Pm-3m HoHg(110) on I-42d CuAlS2(110) was studied in r2SCAN+rVV10 (remark: this method failed a lab check: work of separation), where its work of interfacial separation equals 1.77 J/m2.
Within r2SCAN+rVV10, P4/mmm CoPt(001) on R-3m NaRhO2(10-14) (remark: this method failed a lab check: work of separation) is found to have a work of interfacial separation of 2.34 J/m2.
Within r2SCAN+rVV10 with dielectric-dependent hybrid r2SCAN band edges, CdGeAs2(110) on top of AlAs(110) (remark: not checked against measurements) is found to have a valence-band offset (CdGeAs2 minus AlAs) of 0.70 eV and a conduction-band offset (CdGeAs2 minus AlAs) of -1.09 eV.
Within r2SCAN+rVV10, HfMo2(110) covered by LiGa(110) is found to have a work of interfacial separation of 3.14 J/m2, a shortest nearest-neighbour distance across the interface of 2.63 Å and a ΔΦ (LiGa relative to HfMo2) of 0.00 eV.
Within r2SCAN+rVV10, YCo5(10-10) covered by FePt(001) is found to have a work of interfacial separation of 4.67 J/m2, a shortest nearest-neighbour distance across the interface of 2.17 Å and a ΔΦ (FePt relative to YCo5) of -0.31 eV.
CdCN2(01-12) covered by α-W(110) was studied in r2SCAN+rVV10 (remark: this method failed a lab check: work of separation), where its work of interfacial separation equals 1.82 J/m2.
an In2Se3-oct/PdS2 heterobilayer was studied in r2SCAN+rVV10 with HSE06 band edges, where its conduction-band offset (In2Se3-oct minus PdS2) equals -1.328 eV.
BaSiO3(001) covered by GaP(110) was studied in r2SCAN+rVV10, where its work of interfacial separation equals 0.82 J/m2, its shortest nearest-neighbour distance across the interface equals 2.02 Å and its interface dipole equals 2.67 eV.
InN(11-20) covered by HfTe3(001) was studied in r2SCAN+rVV10, where its shortest nearest-neighbour distance across the interface equals 2.19 Å and its interface dipole equals -0.14 eV.
Within r2SCAN, Zn in place of Ge or Si at the interface of Ge on Si(111) (1.95×10¹⁴ per cm²) is found to have a relative energy when substituting for Si in the bulk-like region of Si (main interface site = 0) of 0.83 eV, an energy for Si-site substitution in the sixth atomic plane of Si with respect to the main interfacial site of 0.83 eV, an E(Si site, 3rd atomic layer of Si) − E(main interface site) of 0.74 eV, an E_rel (substitutional, Si atomic layer 2, main interface site = 0) of 0.68 eV, a relative energy E_rel on a lattice site in the 1st atomic plane of Si (main interface site taken as zero) of 0.52 eV and a relative energy E_rel on a lattice site in the 1st atomic plane of Ge (main interface site taken as zero) of 0.10 eV.
Experimentally, Pb on Si has a Schottky barrier for electrons of 0.72 eV (single crystal, (111) face, flat-band barrier, vacuum-cleaved surface, C/V) and a Schottky barrier for holes of 0.54 eV (p-type). Within r2SCAN with HSE06 band edges, Pb on Si(111) is found to have an n-type Schottky barrier of 0.82 eV and a p-type Schottky barrier of 0.30 eV.
crystalline Hf3AlC4 on amorphous ZrO2 was studied in r2SCAN with HSE06 band edges (remark: a learned potential made the glass; doubtful), where its p-type Schottky barrier equals 3.162 eV.
a largely disordered Cr3Sr gate electrode on a-Al2O3, with 2 O/nm² at the interface was studied in r2SCAN (remark: a learned potential made the glass; this method failed its lab check), where its effective work function (EWF) equals 3.328 eV.
Within r2SCAN, YGa/Ge(110) is found to have an interfacial energy of -0.89 J/m2.
a crystalline RhW gate electrode on a-HfO2, with 7 O/nm² at the interface was studied in r2SCAN (remark: a learned potential made the glass), where its vacuum work function of the separated metal slab equals 5.838 eV and its ideal work of separation with unrelaxed surfaces equals 2.071 J/m2.
Within r2SCAN, amorphous Tm0.7Sc0.3O1.5 on GaN (remark: a learned potential made the glass) is found to have an insulator mass density ρ of 7.638 g/cc and an insulator ε∞ of 3.918.
Sr0.5Ca0.5ZrO3/BaZr0.25Sn0.75O3 on BaZr0.25Sn0.75O3(001) was studied in a dielectric-dependent hybrid + SOC, where its valence-band offset (Sr0.5Ca0.5ZrO3 minus BaZr0.25Sn0.75O3) equals 0.025 eV, its calculated Eg(Sr0.5Ca0.5ZrO3) equals 5.909 eV and its calculated Eg(BaZr0.25Sn0.75O3) equals 4.646 eV.
Within HSE06 + SOC, the junction between Ga0.6875In0.3125As and Al0.25In0.75As, (001) orientation, at the in-plane lattice constant of InP is found to have a conduction-band offset (Al0.25In0.75As minus Ga0.6875In0.3125As) of 0.157 eV, a valence-band offset (Ga0.6875In0.3125As minus Al0.25In0.75As) of 0.133 eV, a calculated Eg(In0.3125Ga0.6875As) of 0.589 eV and a calculated Eg(In0.75Al0.25As) of 0.878 eV.
Within r2SCAN+rVV10, KCl(100) covered by TiCoSb(110) is found to have a work of interfacial separation of 0.44 J/m2, a shortest nearest-neighbour distance across the interface of 2.31 Å and an interface dipole of 2.53 eV.
Within r2SCAN+rVV10 with HSE06 band edges, P-4m2 InGaP2(001) [zincblende (100)] on I-42d ZnGeAs2(100), fit 3 (remark: not checked against measurements) is found to have a valence-band offset (InGaP2 minus ZnGeAs2) of -0.50 eV and a conduction-band offset (InGaP2 minus ZnGeAs2) of 0.26 eV.
Within r2SCAN+rVV10, Te(10-10) covered by BaMoO3(100) (remark: this method failed a lab check: work of separation) is found to have a work of interfacial separation of 1.07 J/m2.
a-Hf0.9Zr0.1O2/WS2 monolayer was studied in dielectric-dependent PBE0 (remark: a learned potential made the glass; this method failed its lab check), where its calculated Eg (insulator) equals 6.124 eV.
Ta2Co/InAlP2(001) was studied in r2SCAN, where its interfacial energy equals 0.26 J/m2.
Within r2SCAN+rVV10, Pt(001) on Al2O3(01−12) (corundum structure) is found to have an interface spacing of 2.05 Å.
Within r2SCAN with HSE06 band edges, PdSi/ZnTe(001) (remark: this method failed a lab check: a barrier's change between two contacts on one III–V crystal; this method failed a lab check: a barrier's change between two nitrides or other such compounds on Si or Ge) is found to have an n-type Schottky barrier of 1.18 eV and a p-type Schottky barrier of 0.78 eV.
Within r2SCAN, Y3Al on amorphous HfO2 (remark: a learned potential made the glass) is found to have a vacuum work function of the separated metal slab of 3.003 eV.
the ZnF2(110)/Sn(100) interface was studied in r2SCAN+rVV10 with HSE06 band edges, where its n-type Schottky barrier equals 0.98 eV.
Within r2SCAN+rVV10, the Ca2N/HfSe2 monolayer junction is found to have a work of separation without relaxation of 1.749 J/m2, an interface distance d of 2.515 Å, a work function Φ of the contact of 3.574 eV and a vacuum-level shift ΔE_vac upon sheet adsorption of 1.119 eV.
Ni3Zr on amorphous HfO2 was studied in r2SCAN (remark: a learned potential made the glass), where its vacuum work function of the separated metal slab equals 3.715 eV and its ideal work of separation with unrelaxed surfaces equals 3.140 J/m2.
Within r2SCAN+rVV10, the NbN(110)/Ru(0001) interface is found to have an interface spacing of 2.06 Å.
Within r2SCAN+rVV10 with HSE06 band edges, La2SiO5(10-1) on top of KF(100) is found to have a valence-band offset (La2SiO5 minus KF) of 2.76 eV and a conduction-band offset (La2SiO5 minus KF) of 0.61 eV.
ZrNi2Si2/AlN(000-1) was studied in r2SCAN, where its interfacial energy equals 2.08 J/m2.